First-principles data

| compound | symmetry | system | method | surface energy σ [J/m^2] |
|---|---|---|---|---|
| Rh3ZnGa2 | P4/mmm | (103) surface plane | DFT (r2SCAN) | 1.8 |
| Hf2TeO6 | P-31m | (0001) surface plane | r2SCAN+rVV10 | 0.6 |